Relaxed structures from a DFT study of Ca on La's site next to N on O's site in LaAlO3 (R-3c)

They can include metastable forms and reference structures, such as a clean host or a free molecule. Learned potentials proposed many of the starting structures, and made any amorphous part.

A periodic cell (Al32CaLa31NO95, charge +2), relaxed in DD-r2SCAN (22.6% exact exchange):
160
Lattice="0 0 -13.0462 0 -12.3347 4.3487 -10.6821 6.1673 4.3487" pbc="T T T"
La -2.665 1.531 -11.949
Al -2.667 -1.536 -10.87
Al -5.328 3.052 -10.854
O -0.113 -4.577 -9.851
O -2.789 0.046 -9.855
La -0.006 -9.225 -9.785
La -5.33 -0.007 -9.777
O -1.279 -6.996 -9.734
O -3.924 -2.367 -9.732
O -1.243 -2.139 -9.732
O -6.565 2.221 -9.691
La -8.003 4.597 -9.696
Al -8.008 1.538 -8.69
Al -2.686 1.545 -8.71
O -4.11 0.848 -7.679
O -1.423 -8.612 -7.604
O -2.6 -6.197 -7.569
La -0.003 -6.187 -7.62
La -5.251 -6.117 -7.579
O -4.071 -3.967 -7.608
O -1.404 -3.781 -7.649
O -5.241 -1.569 -7.567
La -2.723 -1.567 -7.635
O -6.78 0.629 -7.579
O -1.467 0.613 -7.634
O -7.924 3.062 -7.568
La -5.333 3.072 -7.606
O -9.415 5.268 -7.619
Al -0.001 -9.256 -6.524
Al -2.671 -4.625 -6.525
Al -8.008 -4.545 -6.544
Al -5.337 0.004 -6.525
O -5.455 -7.681 -5.502
O -0.093 -7.692 -5.471
O -6.62 -5.301 -5.507
La -0.079 -3.167 -5.455
O -8.117 -3.046 -5.466
O -2.741 -3.042 -5.49
O -3.867 -0.627 -5.465
O -5.419 1.579 -5.48
O -1.25 -10.105 -5.39
O -3.908 -9.865 -5.436
La -2.66 -7.715 -5.428
O -3.942 -5.457 -5.402
O -1.28 -5.296 -5.441
La -5.342 -3.075 -5.437
O -6.572 -0.847 -5.373
O -9.271 -0.63 -5.435
La -8.011 1.533 -5.435
O -9.266 3.801 -5.373
O -1.098 -0.852 -5.335
Al -5.347 -6.176 -4.364
Al -0.007 -6.18 -4.35
Al -8.009 -1.541 -4.342
Al -2.656 -1.546 -4.341
Al -10.668 3.08 -4.338
Al -5.352 3.086 -4.334
O -4.083 -7.076 -3.273
O -6.758 -6.871 -3.316
O -1.405 -6.893 -3.307
La -8.007 -4.622 -3.261
La -2.685 -4.639 -3.252
O -6.765 -2.457 -3.259
O -9.431 -2.24 -3.302
O -4.104 -2.239 -3.333
La -5.347 -0.012 -3.267
O -9.432 2.137 -3.29
O -4.084 2.189 -3.254
O -6.761 2.365 -3.315
O -2.579 -9.297 -3.2
O -10.561 -4.657 -3.249
O -5.262 -4.663 -3.235
O -1.454 -2.471 -3.237
O -7.901 -0.047 -3.208
O -2.569 -0.034 -3.218
O -10.474 4.596 -3.086
Al -0.116 -12.259 -2.272
Al -8.012 -7.706 -2.171
Al -2.672 -7.713 -2.174
Al -5.347 -3.08 -2.184
Al -0.023 -3.091 -2.174
Al -8.024 1.527 -2.19
O -5.446 -1.496 -1.15
O -8.18 3.151 -1.209
La -2.696 -10.757 -1.075
O -0.062 -10.815 -1.128
O -1.269 -8.38 -1.085
O -6.605 -8.339 -1.073
La -10.671 -6.152 -1.129
La -0.019 -6.184 -1.073
O -8.108 -6.136 -1.132
La -5.335 -6.149 -1.103
O -2.757 -6.132 -1.149
O -9.28 -3.752 -1.082
O -3.923 -3.718 -1.098
La -8.013 -1.567 -1.103
La -2.672 -1.549 -1.084
O -0.104 -1.518 -1.134
O -6.61 0.934 -1.064
La -5.273 3.016 -1.097
O -3.943 -8.518 -1.008
O -6.597 -3.923 -1.044
O -1.246 -3.928 -1.022
O -9.279 0.702 -1.045
O -3.934 0.724 -1.045
Al -8.01 -4.631 0.027
Al -2.662 -4.627 -0.002
Al -5.333 -0.007 0.001
Al -8.021 4.241 0.137
O -1.411 -9.969 1.033
La -7.976 -7.697 1.002
O -4.072 -5.339 1.018
O -6.748 -0.712 1.037
O -1.399 -0.701 1.047
O -9.517 3.964 0.981
La -0.053 -12.271 1.135
La -2.669 -7.706 1.087
O -6.739 -5.53 1.076
O -1.421 -5.544 1.084
O -9.419 -5.376 1.087
La -10.668 -3.062 1.087
O -7.931 -3.084 1.099
La -5.342 -3.075 1.076
La -0.008 -3.093 1.088
O -9.412 -0.879 1.082
O -4.071 -0.932 1.06
La -8.031 1.383 1.13
O -10.598 1.504 1.13
O -6.778 3.575 1.125
O -5.312 -7.749 1.218
O -2.554 -3.126 1.156
O -5.207 1.472 1.161
Al -5.331 -6.089 2.147
Al -2.667 -10.792 2.171
Al -0.008 -6.161 2.17
Al -8.016 -1.532 2.168
O -1.247 -11.434 3.246
O -2.764 -9.212 3.206
O -5.416 -4.568 3.198
Ca -7.945 -4.211 3.151
O -8.101 0.038 3.211
O -9.245 2.46 3.226
O -3.995 -6.808 3.278
La -2.668 -4.618 3.253
O -9.301 -2.324 3.296
O -6.609 -2.168 3.252
O -6.691 -6.936 3.424
N -7.986 -6.374 3.851
Al -10.661 -3.099 4.342
Al -5.358 -3.085 4.338
Al -10.674 6.158 4.333
Al -2.686 -7.711 4.351
O -7.854 -6.24 5.318
O -4.111 -8.421 5.372
O -9.423 -3.978 5.447
O -6.75 -3.76 5.396
La -8.019 -1.53 5.433
O -9.439 0.845 5.371
O -10.598 -1.579 5.492
O -9.234 -5.523 7.577

A periodic cell (Al32CaLa31NO95, charge +4), relaxed in r2SCAN:
160
Lattice="0 0 -13.1111 0 -12.3986 4.3704 -10.7375 6.1993 4.3704" pbc="T T T"
O -1.27 -0.799 -11.938
Al -2.564 -1.622 -10.888
O -2.878 0.01 -9.993
O -0.166 -4.654 -9.825
O -1.403 -2.28 -9.666
La -5.401 0.025 -9.739
Al -2.687 1.547 -8.759
Al 0.001 -3.099 -8.717
Al -8.043 1.547 -8.744
O -1.269 -8.569 -7.757
O -3.938 -3.851 -7.771
O -1.296 0.682 -7.812
O -2.554 -6.181 -7.686
La -0.024 -6.187 -7.656
O -5.264 -1.554 -7.658
La -2.687 -1.553 -7.662
O -6.649 0.747 -7.742
O -7.939 3.109 -7.65
La -2.608 -10.817 -7.645
O -6.643 -3.875 -7.575
O -3.95 0.745 -7.557
La -10.662 3.052 -7.63
O -3.973 -8.46 -7.547
O -1.289 -3.803 -7.48
O -9.349 0.823 -7.543
Al -5.377 -0.011 -6.567
Al -5.369 -9.283 -6.539
Al -2.696 -4.655 -6.548
O -1.41 -10.093 -5.562
O -4.11 -5.469 -5.613
La -5.405 -3.139 -5.551
O -6.786 -0.764 -5.554
O -1.375 -0.824 -5.606
O -9.458 3.84 -5.567
La -2.69 -7.755 -5.473
La -8.051 -7.742 -5.459
O -5.512 -7.739 -5.474
O -0.075 -7.746 -5.485
La -10.717 -3.096 -5.471
O -8.129 -3.076 -5.468
La -8.08 1.569 -5.481
O -5.463 1.558 -5.486
O -1.432 -5.417 -5.365
O -4.09 -10.008 -5.323
O -6.781 -5.377 -5.341
O -2.889 -3.104 -5.304
O -4.125 -0.829 -5.292
O -9.468 -0.733 -5.341
Al -2.559 -1.469 -4.452
Al -5.357 -6.197 -4.388
Al -0.016 -6.2 -4.377
Al -8.047 -1.535 -4.38
O -9.308 -6.969 -3.361
O -3.956 -7.029 -3.401
O -6.418 -2.3 -3.383
La -5.464 0.118 -3.446
O -9.345 2.258 -3.404
La -5.372 -9.28 -3.289
La -0.013 -9.311 -3.271
O -10.648 -4.662 -3.27
La -8.106 -4.692 -3.306
La -2.612 -4.731 -3.265
O -5.152 -4.601 -3.309
O -1.405 -2.364 -3.284
O -2.643 -0.036 -3.309
O -3.992 2.262 -3.334
O -10.565 4.64 -3.262
O -2.552 -9.334 -3.238
O -1.278 -6.955 -3.182
O -6.622 -6.912 -3.165
O -9.263 -2.341 -3.178
O -7.932 -0.028 -3.233
O -6.66 2.344 -3.196
Al -2.683 -7.754 -2.186
Al -8.041 -7.735 -2.184
Al -5.451 -3.247 -2.156
Al -10.735 -3.109 -2.187
Al -2.627 1.511 -2.233
Al -8.092 1.573 -2.187
O -5.34 -1.355 -1.272
O -4.086 -8.548 -1.173
O -3.986 -3.633 -1.153
O -4.218 0.577 -1.203
O -9.496 0.768 -1.198
O -8.21 3.157 -1.153
La -2.684 -10.806 -1.116
O -0.171 -10.833 -1.127
La -5.365 -6.272 -1.078
La -10.701 -6.197 -1.09
O -8.153 -6.174 -1.097
O -2.838 -6.169 -1.119
O -1.297 -3.975 -1.14
O -6.766 -3.83 -1.143
La -8.2 -1.533 -1.081
La -10.717 3.095 -1.104
O -6.766 -8.48 -0.996
O -1.417 -8.464 -0.966
O -9.457 -3.837 -0.996
Ca -2.148 -1.847 -0.981
O -1.429 0.751 -1.01
N -4.088 -0.803 -0.935
O -6.868 0.897 -0.93
Al -5.372 -9.287 -0.001
Al -0.002 -9.305 -0.007
Al -8.067 -4.639 0.014
Al -2.662 -4.639 -0.01
Al -5.67 0.224 0.154
O -4.081 -0.826 0.503
O -1.315 -5.515 1.013
O -6.662 -5.449 0.995
O -9.335 -0.791 0.989
O -6.674 3.811 0.977
La -2.68 -7.753 1.091
La -8.07 -7.733 1.086
O -5.257 -7.744 1.092
O -4.016 -5.338 1.108
La -5.39 -3.168 1.135
O -7.941 -3.093 1.096
O -2.525 -3.117 1.115
O -10.652 1.555 1.076
O -5.187 1.573 1.147
O -9.379 3.882 1.13
O -1.28 -10.056 1.186
O -9.346 -5.378 1.182
O -6.656 -0.769 1.207
La -8.168 1.621 1.154
Al -10.726 -6.193 2.167
Al -5.375 -6.18 2.167
Al -0.013 -6.222 2.194
Al -8.07 -1.559 2.198
Al -10.706 3.074 2.183
O -4.12 -2.276 3.06
O -1.412 -7.073 3.166
O -6.753 -6.992 3.195
O -5.453 -4.626 3.246
O -9.469 -2.368 3.174
O -6.761 2.283 3.185
O -2.882 -9.401 3.309
La -5.413 -9.176 3.259
O -4.073 -6.939 3.333
La -2.683 -4.69 3.268
La -8.066 -4.646 3.28
La -10.733 -0.027 3.304
O -8.171 -0.017 3.294
O -9.407 2.332 3.336
O -10.682 4.633 3.272
O -9.453 -6.877 3.396
O -6.781 -2.303 3.376
Al -5.374 -3.092 4.345
Al -2.688 -7.765 4.367
Al -8.072 -7.732 4.361
Al -10.734 6.19 4.369
O -9.336 -3.931 5.354
La -10.708 -6.191 5.491
O -7.946 -6.228 5.503
La -5.376 -6.208 5.459
O -10.591 -1.569 5.474
La -8.07 -1.555 5.455
Al -8.052 -4.655 6.554
O -9.464 -5.407 7.573

A periodic cell (Al32CaLa31NO95, charge +3, net moment 1 μB), relaxed in r2SCAN:
160
Lattice="0 0 -13.1111 0 -12.3986 4.3704 -10.7375 6.1993 4.3704" pbc="T T T"
O -1.281 -0.726 -11.924
O -4.063 2.237 -9.855
La -2.676 -4.644 -9.832
O -1.386 -2.412 -9.843
O -2.721 -0.074 -9.757
La -5.368 0.009 -9.768
O -0.071 -4.752 -9.678
Al -0.017 -3.092 -8.722
O -2.605 -6.089 -7.789
O -5.347 -1.472 -7.755
O -7.994 3.199 -7.785
La -2.678 -1.544 -7.682
O -6.674 0.854 -7.653
La -2.63 -10.844 -7.596
O -1.321 -8.454 -7.637
La -5.369 -6.198 -7.643
La -0.019 -6.196 -7.641
O -6.684 -3.796 -7.565
O -3.997 -3.77 -7.618
O -3.99 0.823 -7.568
La -10.715 3.077 -7.622
O -3.998 -8.39 -7.522
O -1.344 -3.713 -7.49
O -9.368 0.898 -7.532
Al -5.359 -9.284 -6.554
Al -0.013 -9.3 -6.558
Al -5.371 0.002 -6.585
Al -2.693 -4.64 -6.536
O -4.042 -5.56 -5.588
O -1.364 -0.906 -5.612
O -9.417 3.75 -5.57
O -1.372 -10.142 -5.548
La -8.045 -7.742 -5.465
La -2.689 -7.739 -5.456
O -6.747 -5.507 -5.496
O -1.338 -5.471 -5.492
La -10.704 -3.074 -5.455
La -5.4 -3.105 -5.542
O -9.431 -0.856 -5.484
O -6.748 -0.823 -5.548
La -8.1 1.585 -5.498
O -6.72 3.828 -5.502
La -10.733 6.196 -5.463
O -0.012 -7.814 -5.363
O -4.088 -0.87 -5.423
O -5.402 1.525 -5.425
O -5.419 -7.846 -5.316
O -8.077 -3.173 -5.347
O -2.838 -3.176 -5.189
Al -2.686 -10.844 -4.379
Al -10.732 -6.197 -4.366
Al -5.364 -6.2 -4.377
Al -8.064 -1.555 -4.372
Al -2.607 -1.468 -4.387
O -5.269 -4.522 -3.482
La -5.534 0.145 -3.5
O -2.601 0.164 -3.473
O -2.678 -9.22 -3.384
O -10.725 -4.568 -3.402
O -8.036 0.085 -3.384
O -10.675 4.758 -3.429
O -1.318 -11.537 -3.259
La -5.367 -9.29 -3.276
La -0.002 -9.302 -3.277
La -8.106 -4.68 -3.303
La -8.08 4.66 -3.282
O -9.355 -6.868 -3.241
O -4.014 -6.894 -3.223
O -1.334 -6.878 -3.206
O -6.685 -6.825 -3.166
La -2.64 -4.692 -3.238
O -9.372 -2.244 -3.19
O -6.661 -2.243 -3.231
O -1.333 -2.211 -3.226
O -9.404 2.402 -3.223
O -6.731 2.413 -3.244
O -4.082 2.278 -3.14
O -4.078 -2.034 -2.828
Al -8.045 -7.731 -2.188
Al -2.677 -7.75 -2.18
Al -5.474 -3.296 -2.204
Al -8.059 1.566 -2.196
N -4.276 -1.169 -1.787
La -2.661 -10.823 -1.151
O -6.776 -3.978 -1.195
O -1.357 -3.947 -1.163
O -6.482 0.674 -1.196
O -4.016 -8.616 -1.117
O -1.346 -8.605 -1.142
La -5.367 -6.252 -1.07
O -9.434 -3.95 -1.123
O -4.118 -4.028 -1.131
La -8.152 -1.571 -1.11
O -1.473 0.643 -1.118
O -9.332 0.666 -1.141
La -10.733 3.106 -1.088
O -9.422 5.32 -1.125
O -2.687 -6.281 -0.97
O -5.294 -1.655 -1.041
O -8.042 2.99 -0.969
O -0.06 -10.959 -0.944
O -8.116 -6.292 -0.945
Ca -2.229 -1.661 -0.861
Al -5.38 -9.276 -0.003
Al -8.069 -4.653 0.009
Al -2.691 -4.636 -0.002
Al -10.733 0.003 0.008
Al -5.483 0.043 0.195
O -8.01 -3.006 0.946
O -5.263 1.676 0.9
O -5.331 -7.69 1.004
O -2.681 -3.035 0.999
O -3.977 -0.611 0.968
O -10.709 1.639 0.978
La -2.677 -7.701 1.081
O -6.674 -5.343 1.116
O -1.324 -5.349 1.137
O -9.388 -0.701 1.134
La -8.124 1.586 1.129
La -10.711 6.175 1.102
O -1.296 -9.885 1.195
O -3.998 -5.36 1.189
O -9.369 -5.309 1.213
La -5.339 -3.191 1.162
O -6.716 -0.708 1.179
O -9.367 3.941 1.169
Al -2.546 -10.799 2.075
Al -10.732 -6.198 2.18
Al -5.367 -6.203 2.194
Al -0.008 -6.208 2.187
Al -8.068 -1.57 2.188
Al -2.684 -1.547 2.154
Al -10.735 3.104 2.188
O -6.73 2.203 3.139
O -1.381 -7.139 3.156
O -6.739 -7.048 3.191
O -9.413 -2.451 3.168
O -6.74 -2.416 3.245
O -4.084 -2.359 3.152
O -9.41 2.225 3.237
La -5.408 -9.211 3.267
O -4.049 -7.061 3.261
La -8.062 -4.65 3.286
La -10.736 -0.001 3.283
O -2.835 -9.519 3.428
O -5.377 -4.714 3.375
O -8.096 -0.103 3.405
O -10.671 4.564 3.407
Al -2.696 -7.758 4.381
Al -8.052 -7.746 4.373
Al -10.721 -3.09 4.358
Al -5.376 -3.094 4.363
Al -8.045 1.549 4.357
O -8.046 -6.117 5.348
O -10.666 -1.435 5.313
O -6.681 -8.428 5.495
O -9.365 -3.779 5.489
La -8.073 -1.549 5.452
Al -8.062 -4.648 6.547
O -9.454 -5.478 7.556

A periodic cell (Al32CaLa31NO95, charge +2), relaxed in r2SCAN:
160
Lattice="0 0 -13.1111 0 -12.3986 4.3704 -10.7375 6.1993 4.3704" pbc="T T T"
La -2.68 1.539 -12.008
Al -2.68 -1.544 -10.925
Al -5.357 3.069 -10.908
O -0.126 -4.597 -9.904
O -2.818 0.049 -9.908
La -0.007 -9.272 -9.833
O -1.276 -7.042 -9.779
O -3.937 -2.388 -9.778
O -1.243 -2.137 -9.78
La -5.359 -0.006 -9.825
O -6.591 2.223 -9.736
La -8.045 4.621 -9.744
Al -2.7 1.554 -8.753
Al -8.05 1.546 -8.733
La -0.004 -6.219 -7.658
O -1.418 -3.791 -7.69
La -2.738 -1.577 -7.673
O -1.483 0.604 -7.673
O -4.141 0.864 -7.72
O -9.471 5.281 -7.656
O -1.439 -8.67 -7.641
La -5.278 -6.15 -7.617
O -2.603 -6.231 -7.604
O -4.099 -3.999 -7.647
O -5.256 -1.578 -7.603
O -6.823 0.62 -7.616
O -7.952 3.076 -7.602
La -5.362 3.088 -7.645
Al -0.001 -9.304 -6.556
Al -8.051 -4.567 -6.576
Al -2.685 -4.649 -6.557
Al -5.365 0.004 -6.558
O -3.921 -9.901 -5.464
La -2.673 -7.753 -5.455
O -5.497 -7.718 -5.533
O -0.107 -7.731 -5.5
O -6.646 -5.314 -5.533
O -1.28 -5.312 -5.468
La -0.08 -3.18 -5.483
O -8.173 -3.058 -5.495
La -5.37 -3.091 -5.464
O -2.766 -3.056 -5.52
O -9.312 -0.619 -5.461
O -3.88 -0.618 -5.493
La -8.052 1.543 -5.462
O -5.46 1.589 -5.51
O -1.248 -10.168 -5.415
O -3.956 -5.494 -5.427
O -6.598 -0.862 -5.397
O -1.099 -0.864 -5.359
O -9.306 3.81 -5.397
Al -5.375 -6.208 -4.386
Al -0.007 -6.212 -4.372
Al -2.671 -1.554 -4.362
Al -8.051 -1.548 -4.364
Al -10.724 3.096 -4.36
Al -5.379 3.102 -4.356
O -4.134 -2.24 -3.354
O -4.111 -7.126 -3.291
O -6.801 -6.896 -3.334
O -1.42 -6.919 -3.325
O -10.603 -4.683 -3.262
La -2.699 -4.665 -3.268
La -8.049 -4.647 -3.277
O -6.808 -2.484 -3.276
O -1.47 -2.497 -3.253
O -9.488 -2.24 -3.319
La -5.375 -0.013 -3.283
O -9.489 2.135 -3.306
O -4.113 2.187 -3.271
O -6.804 2.388 -3.334
O -2.579 -9.347 -3.213
O -5.276 -4.689 -3.249
O -7.929 -0.048 -3.221
O -2.572 -0.037 -3.23
O -10.518 4.619 -3.101
Al -0.119 -12.324 -2.284
Al -2.686 -7.754 -2.185
Al -8.053 -7.746 -2.182
Al -5.374 -3.095 -2.195
Al -0.024 -3.108 -2.185
Al -8.066 1.535 -2.201
O -2.784 -6.162 -1.157
O -5.487 -1.502 -1.159
O -8.235 3.166 -1.217
O -0.073 -10.871 -1.134
La -2.709 -10.813 -1.08
O -6.632 -8.368 -1.078
O -1.267 -8.412 -1.09
La -10.725 -6.184 -1.134
O -8.164 -6.166 -1.14
La -5.362 -6.18 -1.109
La -0.019 -6.217 -1.078
O -9.321 -3.759 -1.085
O -3.935 -3.723 -1.104
La -8.055 -1.575 -1.108
La -2.685 -1.556 -1.089
O -0.119 -1.523 -1.142
O -6.637 0.951 -1.069
La -5.301 3.031 -1.102
O -3.955 -8.572 -1.011
O -6.624 -3.953 -1.047
O -1.244 -3.96 -1.024
O -9.32 0.694 -1.048
O -3.947 0.719 -1.048
Al -8.05 -4.656 0.027
Al -2.675 -4.651 -0.003
Al -5.36 -0.007 0.001
Al -8.069 4.26 0.138
O -1.426 -10.011 1.034
La -8.017 -7.738 1.008
O -4.1 -5.355 1.019
O -6.789 -0.707 1.04
O -9.576 3.993 0.985
La -0.053 -12.334 1.141
La -2.685 -7.748 1.092
O -6.779 -5.572 1.078
O -1.436 -5.587 1.09
O -9.473 -5.395 1.094
La -10.723 -3.079 1.093
O -7.959 -3.103 1.108
La -5.37 -3.091 1.081
La -0.008 -3.11 1.093
O -4.099 -0.95 1.063
O -9.467 -0.896 1.087
O -1.414 -0.693 1.051
La -8.075 1.388 1.135
O -10.641 1.51 1.138
O -6.821 3.581 1.13
O -5.324 -7.792 1.226
O -2.554 -3.144 1.165
O -5.221 1.478 1.169
Al -2.681 -10.848 2.182
Al -0.008 -6.193 2.181
Al -5.357 -6.119 2.157
Al -8.057 -1.541 2.179
O -2.79 -9.258 3.219
O -5.458 -4.588 3.21
Ca -7.978 -4.234 3.168
O -8.155 0.04 3.225
O -9.285 2.486 3.243
O -1.245 -11.48 3.262
O -4.004 -6.828 3.293
La -2.682 -4.641 3.268
O -9.342 -2.346 3.315
O -6.638 -2.169 3.268
O -6.702 -6.985 3.432
N -8.02 -6.41 3.866
Al -2.7 -7.751 4.373
Al -10.716 -3.115 4.365
Al -5.386 -3.101 4.359
Al -10.73 6.191 4.354
O -4.142 -8.454 5.394
O -7.885 -6.272 5.363
O -6.794 -3.768 5.419
O -9.496 0.859 5.394
O -9.481 -4.01 5.476
O -10.64 -1.589 5.522
La -8.061 -1.538 5.461
O -9.274 -5.561 7.619
